Simulation summary

Within VASP (PBEsol with hybrid band edges), ZnTe doped to 10^17.4 cm⁻³ with phosphorus, grown at 930 °C in 10^0 bar of hydrogen with the anion chemical potential a fraction 0.5 of the way from the anion-poor to the anion-rich limit, and subsequently annealed at 400 °C is found to have a log10 p (cm^-3) of 17.43, an acceptor level EA of 0.0447 eV, a common logarithm of the compensating charge per cubic centimetre of 14.01 and a μ − μ_sat of -0.726 eV.
Within VASP (PBEsol with hybrid band edges), germanium–silicon containing 45% silicon and 10^17.8 aluminum atoms/cm³, annealed at 300 °C following growth at 600 °C in a hydrogen ambient of 10^−1 bar is found to have a log10 p (cm^-3) of 17.74, an acceptor level EA of 0.0185 eV and a μ − μ_sat of -0.427 eV.
Within VASP (PBEsol with hybrid band edges), ZnTe, doped with 10^18.8 cm⁻³ P and 10^17.5 cm⁻³ S, grown at 900 °C with anion share 0.1 is found to have a log10 p (cm^-3) of 18.78, a common logarithm of the compensating charge per cubic centimetre of 17.43 and a μ − μ_sat of -0.224 eV.
Within HSE06 defect energies in mass-action equilibrium, 10^20 cm⁻³ Mg-doped CuAlO2 from growth at 1100 °C, Cu share 1 and anion share 0.75 is found to have a log10 p (cm^-3) of 17.51, a common logarithm of the compensating charge per cubic centimetre of 13.35 and a μ − μ_sat of -0.149 eV.
Within VASP (PBEsol with hybrid band edges), a solid solution of 13 mol% CuBr in CuI, Li-doped at a level of 10^15 cm⁻³, after growth at 350 °C with anion share 0.66 is found to have a log10 p (cm^-3) of 18.82 and an acceptor level EA of 0.161 eV.
silicon–germanium with 39% germanium content, grown at 650 °C and doped with gallium to 10^19.33 atoms/cm³ was studied in VASP (PBEsol with hybrid band edges), where its log10 p (cm^-3) equals 19.33, its common logarithm of the compensating charge per cubic centimetre equals 12.25 and its μ − μ_sat equals -0.0864 eV.
WSe2 doped to 10^17.1 cm⁻³ with niobium, grown at 1100 °C in 10^−3.5 bar of hydrogen with the anion chemical potential a fraction 0.3 of the way from the anion-poor to the anion-rich limit, and subsequently annealed at 425 °C was studied in VASP (PBEsol with hybrid band edges), where its log10 p (cm^-3) equals 16.77, its acceptor level EA equals 0.139 eV, its log₁₀ of the solubility C_sol in cm⁻³ equals 20.86 and its μ − μ_sat equals -1.66 eV.
Ga-doped Ge with a doping level of 10^17.9 cm⁻³ and a growth temperature of 750 °C was studied in our DFT code (r2SCAN), where its log10 p (cm^-3) equals 18.27, its acceptor level EA equals 0.00847 eV and its μ − μ_sat equals -1.14 eV.